First-principles data

formula  space group  case  functional  remark  result
Ga2PdPtTi2  P-6m2, no. 187  -  HSE06 hybrid DFT  -  density of states within about 0.2 eV of the Fermi energy 0.409 states/eV per atom
AlMoNbAg  P4mm, no. 99  -  WC  -  density of states within about 0.2 eV of the Fermi energy 0.812 states/eV per atom; mean Fermi speed 3.099 10⁵ m/s
HfZrNbTe6  P3m1  -  rVV10  -  density of states within about 0.2 eV of the Fermi energy 0.500 states/eV per atom
Sc2CoAg  P4/mmm  -  r2SCAN+SOC  -  density of states within about 0.2 eV of the Fermi energy 0.590 states/eV per atom; maximum local spin moment 1.372 μ_B; largest orbital moment magnitude on any atom 0.045 μ_B
Ir3Ru3V2  P-6m2, no. 187  -  r2SCAN+SOC  -  density of states within about 0.2 eV of the Fermi energy 1.119 states/eV per atom
W2Pd2TiHf  Imm2, no. 44  uniaxial strain ε = +2.25% along [010]  mBEEF  -  density of states within about 0.2 eV of the Fermi energy 1.049 states/eV per atom; E_strain 7.054 meV atom⁻¹; uniaxial stress (+ tensile, − compressive) 5.463 GPa
NiAs-type TiSe  P63/mmc, no. 194  (11-20) biaxial strain, ε = -2%  r2SCAN+rVV10  -  density of states within about 0.2 eV of the Fermi energy 0.590 states/eV per atom; E_strain 9.338 meV atom⁻¹; average of the two in-plane principal stresses (tension taken as positive) -4.425 GPa
SnTi3  Pm-3n, no. 223  -  HSE06 hybrid DFT  doubtful: the average over energy may be far from the value at the Fermi level itself, and can even change the other way  density of states within about 0.2 eV of the Fermi energy 1.280 states/eV per atom
CoTe  P63/mmc  on the lattice of CrTe  r2SCAN+SOC  -  density of states within about 0.2 eV of the Fermi energy 0.881 states/eV per atom; maximum local spin moment 2.040 μ_B; largest orbital moment magnitude on any atom 0.094 μ_B
NiRuLaP2  I-4m2, no. 119  -  GGA-PBEsol  -  density of states within about 0.2 eV of the Fermi energy 0.828 states/eV per atom; G_H 49.57 GPa; VRH-averaged elastic modulus E 131.1 GPa; second-order elastic constant C11 215.3 GPa; second-order elastic constant C12 104.7 GPa; second-order elastic constant C13 91.14 GPa
ZrHfCN  P4/mmm, no. 123  -  OFR2  -  density of states within about 0.2 eV of the Fermi energy 0.233 states/eV per atom; mean Fermi speed 8.618 10⁵ m/s
AuCaAs  I41md, no. 109  -  r2SCAN meta-GGA  -  density of states within about 0.2 eV of the Fermi energy 0.274 states/eV per atom
WBaP3  C2/m, no. 12  -  optB86b-vdW  -  density of states within about 0.2 eV of the Fermi energy 0.373 states/eV per atom
Al3InNi4  P4/mmm, no. 123  -  DFT-LDA  -  density of states within about 0.2 eV of the Fermi energy 0.404 states/eV per atom
CrB4  Immm, no. 71  -  DFT-LDA  -  density of states within about 0.2 eV of the Fermi energy 0.098 states/eV per atom
Ga2PtPdCa  I-4m2, no. 119  -  r2SCAN meta-GGA  -  density of states within about 0.2 eV of the Fermi energy 0.458 states/eV per atom; unscreened plasma energy averaged over polarisation directions 4.692 eV; unscreened plasma energy in the basal plane 4.485 eV; unscreened plasma frequency along c 5.080 eV; ρ_0λ averaged over transport directions 13.84 10⁻¹⁶ Ω m²; (ρλ)_ab 13.02 10⁻¹⁶ Ω m²
MoNiO3  R-3, no. 148  (0001) biaxial strain, ε = +2%  rVV10  -  density of states within about 0.2 eV of the Fermi energy 0.417 states/eV per atom; DOS spin polarization near E_F 33.86 %; maximum local spin moment 1.186 μ_B
CuScY  P4/nmm, no. 129  -  optB88-vdW  -  density of states within about 0.2 eV of the Fermi energy 1.268 states/eV per atom
Pt5Rh  Cmmm, no. 65  +3% biaxial strain parallel to (010), zero out-of-plane strain  rMGGAC  -  density of states within about 0.2 eV of the Fermi energy 1.894 states/eV per atom
PdNa3  I4/mmm, no. 139  -  vdW-DF-C09  -  density of states within about 0.2 eV of the Fermi energy 0.344 states/eV per atom; mean Fermi speed 6.745 10⁵ m/s
LaIrAs  I41md  +1% biaxial strain in the (100) plane  revTPSS  -  density of states within about 0.2 eV of the Fermi energy 0.570 states/eV per atom
Au3AgCu2  P4/mmm  -  r2SCAN meta-GGA  -  density of states within about 0.2 eV of the Fermi energy 0.276 states/eV per atom; unscreened plasma energy averaged over polarisation directions 8.550 eV; unscreened plasma energy in the basal plane 8.849 eV; unscreened plasma frequency along c 7.919 eV; ρ_0λ averaged over transport directions 8.508 10⁻¹⁶ Ω m²; (ρλ)_ab 7.762 10⁻¹⁶ Ω m²
Co3ZnGe2  P6/mmm, no. 191  -  DFT-LDA  -  density of states within about 0.2 eV of the Fermi energy 0.942 states/eV per atom; DOS spin polarization near E_F -38.28 %; maximum local spin moment 0.255 μ_B
Ga2Ir2Gd  I4/mmm, no. 139  uniaxial strain ε = +1% along [001]  PBEsol+U  -  density of states within about 0.2 eV of the Fermi energy 0.497 states/eV per atom; DOS spin polarization near E_F -4.91 %; maximum local spin moment 6.927 μ_B